Simulation summary

SG4 gives Tl3CO3F [P63/m] a mean electron effective mass of 0.90 electron masses. r²SCAN gives cubic Cs2LiSb [F-43m] a mean electron effective mass of 0.19 electron masses. AK13 gives TlNbO4 [Pnc2] a mean electron effective mass of 0.96 electron masses. AK13 predicts that pseudocubic P4Si3 [P-43m] has a mean electron effective mass of 0.41 electron masses. r²SCAN predicts that tetragonal MgS2SeZn2 [I-4m2] has a mean electron effective mass of 0.20 electron masses. HSE06 gives KRhSe2 [P-3m1] a mean electron effective mass of 0.35 electron masses. r²SCAN gives HfAuIn [F-43m] a mean electron effective mass of 0.36 electron masses. PBEsol predicts that monoclinic BeMg3S2Te2 [Cm] (remark: doubtful) has a mean electron effective mass of 0.26 electron masses. AM05 predicts that triclinic AlNaSe3SnTe [P1] has a mean electron effective mass of 0.75 electron masses. r²SCAN predicts that monoclinic Br4CaK2 [C2/m] (remark: doubtful) has a mean electron effective mass of 0.39 electron masses. LDA gives orthorhombic Br4F4KRb3 [Amm2] a mean electron effective mass of 0.94 electron masses. HSE06 gives monoclinic N3Sc2Y [P2_1/m] (remark: doubtful) a mean electron effective mass of 0.25 electron masses.